- AgIn5, thin (010)-oriented layer, about 13 Å thick, with lead in place of the outermost indium: LDA (remark: doubtful) average DOS within approximately ±0.2 eV of the Fermi level 0.491 states/eV per atom
- Cu2SiTe3 in Fdd2, no. 43, antimony substitutional on silicon (Sb_Si), on 1 of 4 sublattice sites: MGGAC computed width of the largest electronic gap close to E_F 0.599 eV, computed gap between the highest occupied and lowest unoccupied levels 0.000 eV
- Co3Ni2Pt, thin (100)-oriented layer, slab thickness of about 11 Å, indexed in the ordered cell, Ni atoms nearest the surface replaced with Pd: r2SCAN average DOS within approximately ±0.2 eV of the Fermi level 0.917 states/eV per atom, spin polarization ratio near the Fermi energy -67.84 %, maximum local spin moment 2.070 μB
- Si4Sr5 (010) in C2/m, no. 12, film thickness 9.6 Å: HSE06 (remark: doubtful: it includes the strain energy of another functional's geometry) surface formation energy 0.9 J m-2
- Ba3BrInSe4 in Fmmm, no. 69, chlorine substitutional on bromine (Cl_Br), on 1 of 4 sublattice sites: MACE-MPA-0+D3(BJ) (machine-learned potential) energy of substitution -0.4 eV
- ordered La3AsSe0.5S1.5 in C2/m, no. 12: r2SCAN a-axis lattice constant 18.56 Å, b lattice parameter 4.268 Å, cell length c 8.525 Å
- AgCdKS2 in P2/c, no. 13, neutral silver-on-cadmium antisite defect (Ag_Cd), 30-atom cell, μ_i = μ_i(pure element): r2SCAN formation energy E_f 1.8 eV
- GeInTe3 in P-31m, no. 162: PET-OMat-S+D3(BJ) (machine-learned potential) ΔE_f -0.2 eV/atom